Computed values

PBEsol run on tetragonal HfZr4Ta2Nb3Al30 in I4mm finished: crystallographic density Dx = 5.05 g cm⁻³, energy above the convex hull of competing phases = 23 meV per atom, electronic density of states at the Fermi level N(EF) = 0.26 per eV per atom